With r2SCAN, we obtain for Y2Pd4GaGe3 (P-4m2) a DOS(EF) of 0.49 per eV per atom. With r2SCAN, we obtain for LaPt2Sb2 (P21/m) a DOS(EF) of 0.35 per eV per atom. Calculations on Ca3AgGa (Cmcm) with r2SCAN yield a DOS(EF) of 0.65 per eV per atom. Calculations on LaCu2GeP (P4/nmm) with r2SCAN yield a DOS(EF) of 0.10 per eV per atom. With r2SCAN, we obtain for Ca5Sn3 (I4/mcm) a DOS(EF) of 0.25 per eV per atom. Calculations on LaCoRhSn2 (P4/nmm) with r2SCAN yield a DOS(EF) of 0.52 per eV per atom. With r2SCAN, we obtain for YPtSn3 (Cmmm) a DOS(EF) of 0.26 per eV per atom. Calculations on ScPd3Sn2 (Cmmm) with r2SCAN yield a DOS(EF) of 0.40 per eV per atom. Calculations on ScCo5P2 (Immm) with r2SCAN yield a DOS(EF) of 0.54 per eV per atom. With r2SCAN, we obtain for Hf2Pt3Zn2 (C2/m) a DOS(EF) of 0.31 per eV per atom. Calculations on Ti2S (Pnma) with r2SCAN yield a DOS(EF) of 0.63 per eV per atom. With r2SCAN, we obtain for Ni5AuAl6 (Cmmm) a DOS(EF) of 0.34 per eV per atom. Calculations on AgV2S4 (P3m1) with r²SCAN+rVV10 yield a DOS(EF) of 0.30 per eV per atom. With r2SCAN, we obtain for Tb3Os (Pnma) a DOS(EF) of 0.64 per eV per atom. Calculations on AuRh2S4 (Fd-3m) with r2SCAN yield a DOS(EF) of 0.77 per eV per atom. With r2SCAN, we obtain for ScZrTi (P-6m2) a DOS(EF) of 0.96 per eV per atom. Calculations on TaW8Mo3 (C2/m) with r2SCAN yield a DOS(EF) of 0.34 per eV per atom. Calculations on Ni7IrZn4 (P-1) with r2SCAN yield a DOS(EF) of 0.75 per eV per atom. Calculations on Nb5Cr4Fe (P4/mmm) with r2SCAN yield a DOS(EF) of 0.72 per eV per atom. With r2SCAN, we obtain for Mg2ZrGa (P4/mmm) a DOS(EF) of 0.42 per eV per atom. Calculations on Sr2Mg4Ag3Zn (P-4m2) with r2SCAN yield a DOS(EF) of 0.51 per eV per atom. Calculations on Ba3CuIn (C2/m) with r2SCAN yield a DOS(EF) of 0.71 per eV per atom. Calculations on Sc2Rh5B4 (Fmmm) with r2SCAN yield a DOS(EF) of 0.33 per eV per atom. With r2SCAN, we obtain for Sc6Sn2CO (Fm-3m) a DOS(EF) of 0.51 per eV per atom.